DFT results

Crystal; Space group; Case; Functional; Electron work function [eV]
ZrSnS4; P2/m, No. 10; nanosheet, 4-layer stack; DFT-LDA; 6.63